Task: estimate the PBE0-D3(BJ) result for the gas-phase reaction Rh(Me-amd)(C2H4)2 → Rh(Me-amd)(C2H4) + C2H4 (Me-amd: N,N'-dimethylacetamidinato) (remark: not checked against measurements).
Answer: bond dissociation enthalpy at 298 K 162.0 kJ/mol and reaction entropy at 298 K and 1 bar 167 J/(mol K)